At the r2SCAN with HSE06 band edges level, a missing sulfur atom in tetragonal PtS (P42/m) (in the growth limit that most favours this defect) (remark: further charges may be stable) shows a formation energy with the Fermi level at midgap of 2.84 eV.